Simulation summary

HSE06 on r²SCAN geometries predicts that an O atom (bonded to 1 In and 3 Zn; 2.92 Å from the defect) at an O vacancy holding two H (charge 0; as two H on metals; the missing O was bonded to 3 In; nearest metals In at 2.0 Å, In at 2.2 Å, In at 2.5 Å, Zn at 2.6 Å and In at 3.6 Å) in amorphous In-Ga-Zn oxide (In:Ga:Zn = 3:1:1) (remark: such values missed their lab check; a learned potential made the glass) has an electric quadrupole coupling constant C_Q of the O-17 nucleus of 3.96 MHz.